Calculated properties

According to HISS, a two-dimensional structure of PbGe2Br6 (C2/m) (3 ML) has a valence band maximum below the vacuum level of 7.44 eV.
At the vdW-DF2 level, TaMn2Ga (P4/mmm) shows a mean density of states in a window of roughly ±0.4 eV centred on E_F of 0.720 states/eV per atom, a spin polarization ratio near the Fermi energy of -44.69 % and a maximum atom-resolved spin moment of 1.311 μ_B.
At the SG4 level, Au at the Ti position (7-fold site) in Ti3B4 (C2/m) (sublattice concentration 1/15) (remark: doubtful: it includes the strain energy of another functional's geometry) shows a substitution energy of 2.66 eV.
At the r²SCAN+D3(BJ)-ATM+SOC level, neutral Bi on the Pt site in PtBiSb (P213) (24-atom simulation cell, with respect to the elemental phases) (remark: doubtful: it includes the strain energy of another functional's geometry) shows a defect formation energy of 2.80 eV.
According to vdW-DF2, the (100) surface of TiVAs (P4/nmm) (5.3 Å thick film) has a mean density of states in a window of roughly ±0.2 eV centred on E_F of 0.949 states/eV per atom.
According to HSE, yttrium(III) selenide (Fddd) has a theoretical VBM–CBM gap of 2.16 eV.
At the rVV10 level, Bi at the W position in WMo3Se7Te (P3m1) (sublattice concentration 1/4) shows a substitution energy of 4.46 eV.
According to MS1, the (010) surface of In5NP3As (Cm) (4.0 Å thick film) has a theoretical VBM–CBM gap of 1.96 eV.
At the PET-MAD-S 1.6 (machine-learned potential) level, BaAlSiH (P3m1) shows a volume per atom of 21.2 Å3/atom.
According to r²SCAN+rVV10, Li2MgCoF6 (R3) (remark: doubtful: it includes the strain energy of another functional's geometry) has an enthalpy of formation of -3.14 eV/atom.
At the r²SCAN level, the (100) surface of Zr2Co2Cu (P4/mbm) (13.2 Å film) shows a surface energy γ of 2.09 J/m^2.
According to HSE06+D3, a two-dimensional structure of mercuric iodide (I41/amd) (2 ML) has a mean nearest-neighbour distance of 2.813 Å, a thickness between the outermost atoms of 12.88 Å and an average interlayer spacing of 6.294 Å.
According to DFT-LDA, a two-dimensional structure of PtSSe (C2/m) (number of layers: 1) has a valence band maximum below the vacuum level of 6.14 eV.
At the rMS-RPBEl level, a neutral As-on-Te antisite (6-fold site) in a sheet of As2Te3 (35-atom cell, As-rich) (remark: doubtful: it includes the strain energy of another functional's geometry) shows a defect formation energy of 0.90 eV.
At the DFT-LDA level, the (001) surface of ZrTaSi (I4/mmm) (14.6 Å thick film) (remark: doubtful: it includes the strain energy of another functional's geometry) shows a surface energy γ of 2.07 J/m^2.
According to GGA-PBEsol, the neutral P self-interstitial in In2BPAs2 (Imm2) (30-atom simulation cell, with respect to the elemental phases) has a defect formation energy of -1.13 eV.
At the GGA-PBEsol level, Nb6CuAs2 (P-62m) shows a mean density of states in a window of roughly ±0.4 eV centred on E_F of 0.815 states/eV per atom and a highest Γ-point phonon frequency of the simulation cell of 299.6 cm-1.
According to r²SCAN, the (100) surface of BaFeCoP2 (I-4m2) (3.7 Å thick film) has a net magnetic moment μ of 0.81 μ_B/atom.
According to DSH, Cs at the Ba position (12-fold site) in Ba3SrNb2O9 (P-3m1) (sublattice concentration 1/9) (remark: doubtful: the k-mesh, or the interpolation on it, may be too coarse) has a theoretical ε(lowest unoccupied) − ε(highest occupied) of 0.464 eV.
At the r²SCAN level, neutral B on the Ni site in Hf3Rh3Ni2B (P-62m) (27 atoms per supercell) shows an average outward movement of the atoms coordinating the defect site of -0.062 Å and a maximum atomic displacement in the host lattice of 0.117 Å.
At the r²SCAN level, Mn at the Ni position in Mg2Sc3Ni3 (P63/mcm) (sublattice concentration 1/12) shows a mean density of states in a window of roughly ±0.4 eV centred on E_F of 0.778 states/eV per atom, a spin polarization ratio near the Fermi energy of -3.58 %, a total magnetic moment per cell of 3.01 μ_B and a maximum atom-resolved spin moment of 3.851 μ_B.
At the rev-vdW-DF2 level, Bi at the Sb position in Ba2Mg4Sn3Sb (P-4m2) (sublattice concentration 1/4) (remark: doubtful) shows a mean density of states in a window of roughly ±0.4 eV centred on E_F of 0.231 states/eV per atom.
According to GGA-PBEsol, CsRbTe3 (Cmc21) has a harmonic mean of the directional hole effective masses of 0.510 m_0.
At the BEEF-vdW level, a neutral Y vacancy in Mg3Y3PdCuAl (P3) (27-atom simulation cell, with respect to the elemental phases) (remark: doubtful: it includes the strain energy of another functional's geometry) shows a defect formation energy of 2.47 eV.